DFT results

DFT-PBEsol predicts that Zn_Si in Si (charge -2) has a distance between Zn and its 4 nearest Si neighbours of 2.32 angstrom and a Zn–Si bond-stretching force constant (4 nearest Si neighbours) of 6.6 eV/Å².